| crystal | space group | method | remark | maximum zone-center phonon frequency (no LO-TO splitting) [cm-1] |
|---|---|---|---|---|
| RbK4CuSb2 | R-3m | GGA-PBEsol | without LO-TO splitting | 245 |